{"compound": "SnGeC6", "space_group": "P-42m", "method": "GFN1-xTB (tight binding)", "bulk elastic modulus [GPa]": 279}
{"compound": "BeZnSeTe", "space_group": "P3m1", "method": "PET-MAD-S 1.6 (machine-learned potential)", "bulk elastic modulus [GPa]": 56}
{"compound": "GaSc3O6", "space_group": "R-3", "method": "SevenNet-l3i5 (machine-learned potential)", "bulk elastic modulus [GPa]": 142}
{"compound": "Hf2SnSiO8", "space_group": "I-4m2", "method": "GGA-PBE", "bulk elastic modulus [GPa]": 197}
{"compound": "spinel germanium(IV) nitride", "experiment": "bulk modulus = 295 GPa (γ, spinel, equation of state)", "method": "PET-MAD-S 1.6+D3(BJ) (machine-learned potential)", "bulk elastic modulus [GPa]": 241}
{"compound": "In2NP", "space_group": "P-4m2", "method": "PET-OMAD-S (machine-learned potential)", "bulk elastic modulus [GPa]": 91}
{"compound": "IrNiGe", "space_group": "P63/mmc", "method": "SevenNet-l3i5 (machine-learned potential)", "bulk elastic modulus [GPa]": 235}
{"compound": "ScSn2NbO6", "space_group": "Amm2", "method": "MACE-MPA-0 (machine-learned potential)", "bulk elastic modulus [GPa]": 88}
{"compound": "Cd3SSeTe", "space_group": "Cc", "method": "Stillinger-Weber (force field)", "bulk elastic modulus [GPa]": 51}
{"compound": "Al2PAs", "space_group": "R3m", "method": "PET-OMat-S+D3(BJ) (machine-learned potential)", "bulk elastic modulus [GPa]": 81}
{"compound": "Ni4PtGe", "space_group": "P-6m2", "method": "MACE-MPA-0 (machine-learned potential)", "bulk elastic modulus [GPa]": 190}
{"compound": "TaNiSi2", "space_group": "Pmm2", "method": "PET-OMat-S (machine-learned potential)", "bulk elastic modulus [GPa]": 164}
{"compound": "LiCuS", "space_group": "P-42m", "method": "GGA-PBEsol", "bulk elastic modulus [GPa]": 75}
{"compound": "HfNb2CN2", "space_group": "P-3m1", "method": "MACE-MPA-0 (machine-learned potential)", "bulk elastic modulus [GPa]": 268}
{"compound": "CsCl-type caesium auride", "method": "r2SCAN+rVV10", "bulk elastic modulus [GPa]": 17}
{"compound": "In3P2Sb", "space_group": "P3m1", "method": "AM05", "bulk elastic modulus [GPa]": 53}
{"compound": "SnSi2Ge3", "space_group": "P3m1", "method": "PET-OMAD-S (machine-learned potential)", "bulk elastic modulus [GPa]": 64}
{"compound": "NbMo", "space_group": "Pm-3m", "system": "lattice parameters set to WMo values", "method": "GGA-PBE", "bulk elastic modulus [GPa]": 266}
{"compound": "Y4N3F3", "space_group": "C2", "method": "PET-MAD-S 1.6 (machine-learned potential)", "bulk elastic modulus [GPa]": 103}
{"compound": "Hf3ZrC4", "space_group": "Pm-3m", "system": "lattice parameters set to Hf3TaC4 values", "method": "MACE-MPA-0 (machine-learned potential)", "bulk elastic modulus [GPa]": 326}
{"compound": "SnCSi", "space_group": "C2/m", "method": "PET-OMat-S (machine-learned potential)", "bulk elastic modulus [GPa]": 104}
{"compound": "InGa2P3", "space_group": "P3m1", "system": "lattice parameters set to InGa2As3 values", "method": "GGA-PBEsol", "bulk elastic modulus [GPa]": 42}
{"compound": "Ga4P3As", "space_group": "Amm2", "method": "r2SCAN+D4", "bulk elastic modulus [GPa]": 86}
{"compound": "B2 NiTi", "space_group": "Pm-3m", "experiment": "bulk modulus = 140 GPa (B2)", "method": "GGA-PBEsol", "bulk elastic modulus [GPa]": 174}